Computed values

compound  space group  system  method  remark  result
bare Ta(110)  -  C atom (in C2H6Ga; bonded to 3 H and Ga) of the adsorbed product of the step GaMe3 → GaMe2* + Me*, coverage 0.81 per nm²  RPBE ΔSCF on r²SCAN+rVV10 geometries  not checked against measurements; the product may have lower forms  core-level C 1s binding-energy shift (relative to C bonded to 3 H and Ga in gaseous GaMe3, after adding the adsorbate-free surface's work function) -1.24 eV
(1̄11) face of monoclinic-phase HfO₂ hydroxylated to 2.3 terminal and 2.3 bridging OH nm⁻² with 2.3 coadsorbed H₂O nm⁻²  -  C atom (in C2H6Al; bonded to 3 H and Al; C-Al 1.98 Å) of the adsorbed product of the step O-H* + AlMe3 → O-AlMe2* + CH4, θ = 0.76 nm⁻²  r²SCAN ΔSCF on r²SCAN+rVV10 geometries  not checked against measurements; the product may have lower forms  core-level C 1s binding-energy shift (relative to C bonded to 3 H and Al in gaseous AlMe3) -1.26 eV; initial-state part of the C 1s shift (relative to C bonded to 3 H and Al in gaseous AlMe3) -0.08 eV; final-state (screening) part of the C 1s shift (relative to C bonded to 3 H and Al in gaseous AlMe3) -1.18 eV
bare hexagonal La2O3(0001)  -  C atom (bonded to 3 H and O) of intact adsorbed MeOH, coverage 0.83 per nm²  HSE06 ΔSCF on r²SCAN+rVV10 geometries  not checked against measurements; at best metastable, as a reacted form is lower; a little less sure, as it converged slowly  core-level C 1s binding-energy shift (relative to C bonded to 3 H and O in gaseous MeOH) -1.32 eV
Pt(111) with a quarter monolayer of O adsorbed at fcc hollows in a (2×2) pattern  -  C atom (in C8H10O2Ru; bonded to 2 H, C and Ru; one of 2 alike) of the adsorbed product of the step Ru(dmbd)(CO)3 → Ru(dmbd)(CO)2* + CO* (dmbd = 2,3-dimethylbutadiene), θ = 0.94 nm⁻²  r²SCAN ΔSCF on r²SCAN+rVV10 geometries  not checked against measurements; the program warned about the relaxation's electronic state; the product may have lower forms  core-level C 1s binding-energy shift (relative to C bonded to 2 H, C and Ru in gaseous Ru(dmbd)(CO)3, after adding the adsorbate-free surface's work function) -0.19 eV; initial-state part of the C 1s shift (relative to C bonded to 2 H, C and Ru in gaseous Ru(dmbd)(CO)3, after adding the adsorbate-free surface's work function) 1.70 eV; final-state (screening) part of the C 1s shift (relative to C bonded to 2 H, C and Ru in gaseous Ru(dmbd)(CO)3, after adding the adsorbate-free surface's work function) -1.89 eV
bare Si(100), with buckled dimers (p(2×2))  -  C atom (bonded to 3 H and C; one of 2 alike) of intact adsorbed acetylacetone (enol), coverage 0.85 per nm²  r²SCAN ΔSCF on r²SCAN+rVV10 geometries  not checked against measurements; at best metastable, as a reacted form is lower  core-level C 1s binding-energy shift (relative to C bonded to 3 H and C in gaseous Hacac, a mean over 2 such atoms) -1.33 eV; initial-state part of the C 1s shift (relative to C bonded to 3 H and C in gaseous Hacac, a mean over 2 such atoms) 0.32 eV; final-state (screening) part of the C 1s shift (relative to C bonded to 3 H and C in gaseous Hacac, a mean over 2 such atoms) -1.65 eV
ZrO₂(1̄11) (monoclinic, hydroxylated, bridging OH at 4.5 nm⁻²)  -  C atom (in C7H10NZr; bonded to 3 H and N) of the adsorbed product of the step O-Zr(C5H5)(NMe2)2* → O-Zr(C5H5)(NMeCH2)* + HNMe2 (earlier: ZrCp(NMe2)3 binds at O-H and loses NMe2 as HNMe2), θ = 0.75 nm⁻²  r²SCAN ΔSCF on r²SCAN+rVV10 geometries  not checked against measurements; the product may have lower forms  core-level C 1s binding-energy shift (relative to C bonded to 3 H and N in gaseous ZrCp(NMe2)3) -0.75 eV; initial-state part of the C 1s shift (relative to C bonded to 3 H and N in gaseous ZrCp(NMe2)3) 0.31 eV; final-state (screening) part of the C 1s shift (relative to C bonded to 3 H and N in gaseous ZrCp(NMe2)3) -1.06 eV
clean TiN(100) slab  -  C atom (in C6H14N; bonded to 3 H and C; one of 4 alike) of the adsorbed product of the step SiH3(NiPr2) → SiH3* + NiPr2*, θ = 0.86 nm⁻²  PBEsol ΔSCF on r²SCAN+rVV10 geometries  not checked against measurements; the product may have lower forms; the hole is probably overscreened in this small cell  core-level C 1s binding-energy shift (relative to C bonded to 3 H and C in gaseous SiH3(NiPr2), after adding the adsorbate-free surface's work function) -2.23 eV
Mo(110) with half a monolayer of O adsorbed at three-fold hollows in a (2×1) pattern  -  C atom (in C13H17HfO; bonded to H, 2 C and Hf; one of 8 alike) of reacted Hf(MeCp)2Me(OMe) (split into C13H17HfO (on Mo and O) and CH3 (on Mo)), θ = 0.55 nm⁻²  r²SCAN ΔSCF on r²SCAN+rVV10 geometries  not checked against measurements; other products may be lower  core-level C 1s binding-energy shift (relative to C bonded to H, 2 C and Hf in gaseous Hf(MeCp)2Me(OMe), a mean over 8 such atoms, after adding the adsorbate-free surface's work function) -0.15 eV; initial-state part of the C 1s shift (relative to C bonded to H, 2 C and Hf in gaseous Hf(MeCp)2Me(OMe), a mean over 8 such atoms, after adding the adsorbate-free surface's work function) 1.54 eV; final-state (screening) part of the C 1s shift (relative to C bonded to H, 2 C and Hf in gaseous Hf(MeCp)2Me(OMe), a mean over 8 such atoms, after adding the adsorbate-free surface's work function) -1.69 eV
HfZrO₄ (HZO)  Pc, No. 7  pair made of C incorporated on the O sublattice and La incorporated on the Hf sublattice, polar orthorhombic phase, Hf and Zr in alternate (001) planes, charge +1, on the O site with 2 Hf at 2.12 to 2.24 Å and 2 Zr at 2.15 to 2.26 Å, atom: C with 2 O at 1.49 to 1.50 Å, 2 Zr at 2.16 to 2.36 Å, 1 Hf at 2.48 Å and 1 La at 2.77 Å, part of the defect  r²SCAN ΔSCF  such values missed their lab check  core-level C 1s binding-energy shift (relative to C on O's site at charge -2) 5.68 eV; initial-state part of the C 1s shift (relative to C on O's site at charge -2) 5.11 eV; final-state (screening) part of the C 1s shift (relative to C on O's site at charge -2) 0.57 eV
amorphous Si3N4 with 4.3 NH2 and 4.3 NH per nm²  -  C atom (bonded to 3 H and N; C-N 1.46 Å) of intact adsorbed Zr(NMe2)4, coverage 0.86 per nm²  HSE06 ΔSCF on r²SCAN+rVV10 geometries  not checked against measurements; one small patch, and a learned potential made the glass; the surface is metastable, as it has a lower form; partly dissociated, with a bond stretched by over 18%; a bond of the surface opens  core-level C 1s binding-energy shift (relative to C bonded to 3 H and N in gaseous Zr(NMe2)4, a mean over 8 such atoms) -1.79 eV
Ru(0001)-(2×2) with 0.25 ML of O in hcp sites  -  C atom (in a molecule with no bond to the surface; bonded to 3 H and Si; C-Si 1.87 Å) of intact adsorbed SiMe3(OEt), θ = 0.99 nm⁻²  PBEsol ΔSCF on r²SCAN+rVV10 geometries  not checked against measurements  core-level C 1s binding-energy shift (relative to C bonded to 3 H and Si in gaseous SiMe3(OEt), 1.86 Å from its heavy neighbour, after adding the adsorbate-free surface's work function) -0.74 eV
4H-silicon carbide  -  pair made of Sc incorporated on the Si sublattice and a F interstitial defect, 4H polytype, charge -2, on the Si site with 4 C at 1.88 to 1.89 Å, atom: C with 3 Si at 1.77 to 1.87 Å, 1 Sc at 2.15 Å and 1 F at 2.25 Å, 2.1 Å from the defect  HSE06 ΔSCF on r²SCAN geometries  such values missed their lab check  core-level C 1s binding-energy shift (relative to the same site in the perfect crystal) -2.19 eV; core-level C 1s binding-energy shift (relative to the mean over C's sites in the perfect crystal) -2.22 eV
uncovered (0001) face of titanium  -  C atom (in CHO2; bonded to H and 2 O, and to 2 Ti of the surface) of reacted HCOOH (split into CHO2 (on Ti) and H (on Ti)), θ = 0.84 nm⁻²  r²SCAN ΔSCF on r²SCAN+rVV10 geometries  not checked against measurements; other products may be lower  core-level C 1s binding-energy shift (relative to C bonded to H and 2 O in gaseous HCOOH, after adding the adsorbate-free surface's work function) -4.27 eV; initial-state part of the C 1s shift (relative to C bonded to H and 2 O in gaseous HCOOH, after adding the adsorbate-free surface's work function) 0.03 eV; final-state (screening) part of the C 1s shift (relative to C bonded to H and 2 O in gaseous HCOOH, after adding the adsorbate-free surface's work function) -4.30 eV
clean Ge(100)-p(2×2) with buckled dimers  -  C atom (bonded to H, 2 C and Hf; one of 5 alike) of intact adsorbed HfCp(NMe2)3, θ = 0.78 nm⁻²  PBEsol ΔSCF on r²SCAN+rVV10 geometries  not checked against measurements; partly dissociated, with a bond stretched by over 18%; less sure, as electrons probably drifted into a level that the hole pulls down  core-level C 1s binding-energy shift (relative to C bonded to H, 2 C and Hf in gaseous HfCp(NMe2)3) 0.13 eV
amorphous InGaZnO4 with 6.9 OH per nm²  -  C atom (in C6H19N3OTa; bonded to 3 H and N; one of 6 alike) of the adsorbed product of the step O-Ta(NMe2)4* + H2O → O-Ta(NMe2)3(OH)* + HNMe2 (earlier: Ta(NMe2)5 binds at O-H and loses NMe2 as HNMe2), coverage 0.86 per nm²  r²SCAN ΔSCF on r²SCAN+rVV10 geometries  not checked against measurements; one small patch, and a learned potential made the glass; the surface is metastable, as it has a lower form; the product may have lower forms  core-level C 1s binding-energy shift (relative to C bonded to 3 H and N in gaseous Ta(NMe2)5) -0.49 eV; initial-state part of the C 1s shift (relative to C bonded to 3 H and N in gaseous Ta(NMe2)5) 0.44 eV; final-state (screening) part of the C 1s shift (relative to C bonded to 3 H and N in gaseous Ta(NMe2)5) -0.93 eV
SiO₂(101) (α-cristobalite, single SiOH: 4.9 nm⁻²)  -  C atom (in C6H17HfN2S; bonded to 3 H and N; one of 2 alike) of the adsorbed product of the step O-Hf(NEtMe)3* + H2S → O-Hf(NEtMe)2(SH)* + HNEtMe (earlier: Hf(NEtMe)4 binds at O-H and loses NEtMe as HNEtMe), θ = 0.61 nm⁻²  HSE06 ΔSCF on r²SCAN+rVV10 geometries  not checked against measurements; the product may have lower forms  core-level C 1s binding-energy shift (relative to C bonded to 3 H and N in gaseous Hf(NEtMe)4, a mean over 4 such atoms) -0.20 eV
hydroxylated α-Al₂O₃(0001) surface with 15.3 bridging OH groups per nm²  -  C atom (in C4H10AlO4; bonded to 3 H and C; one of 2 alike) of the adsorbed product of the step O-AlMe(OiPr)* + O3 → O-Al(OiPr)(OOOMe)* (earlier: AlMe2(OiPr) monomer binds at O-H and loses Me as CH4), θ = 0.73 nm⁻²  PBEsol ΔSCF on r²SCAN+rVV10 geometries  not checked against measurements; the product may have lower forms  core-level C 1s binding-energy shift (relative to C bonded to 3 H and C in gaseous AlMe2(OiPr)) -1.31 eV
nitrided SiO2 on 4H-SiC(11-20)  -  added C atom (bonded to 4 C at 1.65 to 1.71 Å; 3.7 Å into the 4H-SiC from the interface) at C on Si's site (charge 0; 3.7 Å into the 4H-SiC from the interface) in a stack  r²SCAN ΔSCF on HSE06 geometries  atoms' shifts narrowly missed their lab check; one small model of the interface  core-level C 1s binding-energy shift (relative to the mean line inside the 4H-SiC without the defect) 3.52 eV
H-terminated diamond(111) surface, one H atom per outermost C atom  -  C atom (in C6H18HfN3; bonded to 3 H and N; one of 6 alike) of the adsorbed product of the step C-H* + Hf(NMe2)4 → C-Hf(NMe2)3* + HNMe2, θ = 1.14 nm⁻²  PBEsol ΔSCF on r²SCAN+rVV10 geometries  not checked against measurements; the product may have lower forms  core-level C 1s binding-energy shift (relative to C bonded to 3 H and N in gaseous Hf(NMe2)4, a mean over 8 such atoms) -0.61 eV
amorphous Ta₂O₅ with 4.7 OH groups/nm²  -  C atom (in C9H21O3Ti; bonded to H, O and 2 C; one of 3 alike) of the adsorbed product of the step O-H* + Ti(OiPr)4 → O-Ti(OiPr)3* + iPrOH, θ = 0.79 nm⁻²  r²SCAN ΔSCF on r²SCAN+rVV10 geometries  not checked against measurements; one small patch, and a learned potential made the glass; the surface is metastable, as it has a lower form; the product may have lower forms  core-level C 1s binding-energy shift (relative to C bonded to H, O and 2 C in gaseous Ti(OiPr)4) -0.75 eV; initial-state part of the C 1s shift (relative to C bonded to H, O and 2 C in gaseous Ti(OiPr)4) 0.17 eV; final-state (screening) part of the C 1s shift (relative to C bonded to H, O and 2 C in gaseous Ti(OiPr)4) -0.92 eV
clean RuAl(110) slab  -  C atom (bonded to 3 H and N; one of 6 alike) of intact adsorbed SiH(NMe2)3, θ = 1.00 nm⁻²  PBEsol ΔSCF on r²SCAN+rVV10 geometries  not checked against measurements; at best metastable, as a reacted form is lower; the hole is probably overscreened in this small cell  core-level C 1s binding-energy shift (relative to C bonded to 3 H and N in gaseous SiH(NMe2)3, after adding the adsorbate-free surface's work function) -0.38 eV
uncovered (110) face of tungsten  -  C atom (bonded to 3 H and C; C-C 1.52 Å) of intact adsorbed AlEt3, θ = 0.88 nm⁻²  RPBE ΔSCF on r²SCAN+rVV10 geometries  not checked against measurements; at best metastable, as a reacted form is lower  core-level C 1s binding-energy shift (relative to C bonded to 3 H and C in gaseous AlEt3, after adding the adsorbate-free surface's work function) -0.99 eV
uncovered (111) face of copper  -  C atom (in C11H10Co2O5; bonded to O and Co, and to Cu of the surface; C-O 1.17 Å, C-Co 1.84 Å, C-surface Cu 2.05 Å; one of 2 alike) of the adsorbed product of the step CCTBA → CO* + C11H10Co2O5* (CCTBA dissociates at its Co-C bond), θ = 1.14 nm⁻²  RPBE ΔSCF on r²SCAN+rVV10 geometries  not checked against measurements; the product may have lower forms  core-level C 1s binding-energy shift (relative to C bonded to O and Co in gaseous CCTBA, a mean over 6 such atoms, after adding the adsorbate-free surface's work function) -2.35 eV
uncovered (111) face of iridium  -  C atom (in C8H13Pt; bonded to H, 2 C and Pt; one of 2 alike) of the adsorbed product of the step Pt(MeCp)Me3 → Pt(MeCp)Me2* + Me*, θ = 0.98 nm⁻²  PBEsol ΔSCF on r²SCAN+rVV10 geometries  not checked against measurements; the product may have lower forms  core-level C 1s binding-energy shift (relative to C bonded to H, 2 C and Pt in gaseous Pt(MeCp)Me3, C-C 1.43 Å, C-Pt 2.33 Å, after adding the adsorbate-free surface's work function) -0.32 eV
gaseous 1,2,4-triazole  -  C atom (bonded to H and 2 N; C-N 1.32 to 1.34 Å), free gas-phase molecule  CCSD(T) with a fixed core hole on r²SCAN+rVV10 geometries  -  core-level C 1s binding-energy shift (relative to C bonded to 4 H in gaseous CH4) 2.01 eV
adsorbate-free wurtzite-type ZnO(101̄0)  -  C atom (in C4H12HfN2; bonded to 3 H and N; C-N 1.47 Å; one of 3 alike) of the adsorbed product of the step Hf(NMe2)3* → Hf(NMe2)2* + NMe2* (earlier: Hf(NMe2)4 dissociates at its bond to NMe2), θ = 0.75 nm⁻²  r²SCAN ΔSCF on r²SCAN+rVV10 geometries  not checked against measurements; bonds had lengthened beforehand, which the equation doesn't show; the product may have lower forms  core-level C 1s binding-energy shift (relative to C bonded to 3 H and N in gaseous Hf(NMe2)4, a mean over 8 such atoms) -0.26 eV; initial-state part of the C 1s shift (relative to C bonded to 3 H and N in gaseous Hf(NMe2)4, a mean over 8 such atoms) 0.83 eV; final-state (screening) part of the C 1s shift (relative to C bonded to 3 H and N in gaseous Hf(NMe2)4, a mean over 8 such atoms) -1.09 eV
adsorbate-free (100) surface of Si₀.₅Ge₀.₅ with p(2×2)-ordered tilted dimers  -  C atom (bonded to 3 C and Ru) of intact adsorbed Ru(EtCp)2, θ = 0.82 nm⁻²  PBEsol ΔSCF on r²SCAN+rVV10 geometries  not checked against measurements; one random arrangement of the alloy; partly dissociated, with a bond stretched by over 18%; less sure, as electrons probably drifted into a level that the hole pulls down  core-level C 1s binding-energy shift (relative to C bonded to 3 C and Ru in gaseous Ru(EtCp)2) -0.06 eV
bare Al(111)  -  C atom (in C6H18HfN3; bonded to 3 H and N; one of 6 alike) of the adsorbed product of the step Hf(NMe2)4 → Hf(NMe2)3* + NMe2*, coverage 0.91 per nm²  r²SCAN ΔSCF on r²SCAN+rVV10 geometries  not checked against measurements; the product may have lower forms; the hole is probably overscreened in this small cell; a charge-transfer final state, so the main line may lie higher  core-level C 1s binding-energy shift (relative to C bonded to 3 H and N in gaseous Hf(NMe2)4, a mean over 8 such atoms, after adding the adsorbate-free surface's work function) -0.61 eV; final-state (screening) part of the C 1s shift (relative to C bonded to 3 H and N in gaseous Hf(NMe2)4, a mean over 8 such atoms, after adding the adsorbate-free surface's work function) -1.48 eV